First-principles data

GaAlP2 (space group R3m), under biaxial strain of -0.75% in the (0001) plane | r2SCAN (remark: without LO-TO splitting) | highest optical phonon frequency at Γ: 450 cm^-1
TiZn2Ge (space group P4/mmm), same cell size and shape as HfZn2Ge | HSE06 | density of states within about 0.2 eV of the Fermi energy: 0.276 states/eV per atom | ⟨vF⟩: 7.183 10⁵ m/s
BeCdSe2 (space group P-4m2), +1% biaxial strain in the (001) plane | PBEsol | volume: 22.2 Å3/atom
Li6PO5I (space group F-43m) | r2SCAN | unit cell dimension a: 8.405 Å | crystal density: 3.127 g/cc | nearest-neighbor distance averaged over all atoms: 1.874 Å
Pt2IrZn (space group Cmmm) | HSE06 | formation energy: -0.32 eV per atom
CaAl2Te4 (space group I422) | r2SCAN | crystal density: 4.465 g/cc | nearest-neighbor distance averaged over all atoms: 2.749 Å | unit cell dimension a: 8.191 Å | c-axis lattice parameter: 6.701 Å | mean distance d_avg of the 8 nearest atoms from the Ca site: 3.456 Å
ZrNbGe2Sb2 (space group P4mm) | HSE06 (remark: without LO-TO splitting) | highest optical phonon frequency at Γ: 251 cm^-1
Zn4InGaO7 (space group P63/mmc), under biaxial strain of +1.2% in the (0001) plane | BEEF-vdW | energy relative to the unstrained structure: 2.492 meV per atom | mean in-plane stress σ∥ (positive = tensile): 2.843 GPa